## Co-Ni-Cu compound CoNi2Cu3 (space group Pmmm), (110) surface, slab thickness = 4.1 Å
PBEsol results
D(E) averaged from about 0.2 eV below to about 0.2 eV above EF: 0.950 states/eV per atom
spin polarization near the Fermi level: -62.89 %
largest atomic spin magnetic moment: 1.844 μ_B

## B11 AgTi(100) slab, slab thickness = 5.7 Å
LDA results
workfunction: 3.97 eV

## BiSbTe3 (space group P2/m), nanosheet, 1-layer-thick film
PBE0@PBE results
conduction band minimum below the vacuum level: 3.79 eV

## Al2SeS, Cd substituting for Al (next to 1 Al and 3 S) in a sheet, 12.5% Cd
PBEsol results
vertical height h between the lowest and highest atoms: 4.816 angstrom
doped-site bond distance d_avg, averaged over the 4 nearest neighbours: 2.549 angstrom
relative change in area per atom: 4.124 %

## Hg2SSe(11-20) slab (space group P3m1), slab thickness = 6.4 Å
PBE results
computed minimum direct band gap: 1.304 eV

## Ge5Si(100) slab (space group Imm2), 6.1 Å thick hydrogen-passivated film
r²SCAN results
conduction band minimum below the vacuum level: 3.27 eV

## Al2PAs(100) slab (space group P-4m2), slab thickness = 9.9 Å
LDA results
remark: doubtful: it includes the strain energy of another functional's geometry
surface energy σ: 1.00 J/m²

## hcp Ru(0001) slab, slab thickness = 10.6 Å
PBE results
D(E) averaged from about 0.2 eV below to about 0.2 eV above EF: 1.194 states/eV per atom

## MoN2 (space group P63/mmc), Nb substituting for Mo, 1 in 8
SCAN results
remark: doubtful: it includes the strain energy of another functional's geometry
substitutional energy: -0.47 eV

## HfZrSe2Te2 (space group P2/m)
PBE+D3(BJ) results
lattice constant a: 6.397 angstrom
b-axis lattice constant: 3.759 angstrom
c-axis length: 6.590 angstrom
calculated density: 7.159 g cm⁻³
average distance from each atom to its closest neighbor: 2.741 angstrom
∠(a, c) of the conventional cell: 91.72 deg

## SnAl7Se6S2 (space group Cm), distant pair
SevenNet-l3i5+D3(BJ) (machine-learned potential) results
binding energy Eb of the defect pair (negative for attraction): 0.166 eV

## B2AsSb(11-20) slab (space group R3m), slab thickness = 5.3 Å
rSCAN results
workfunction: 5.55 eV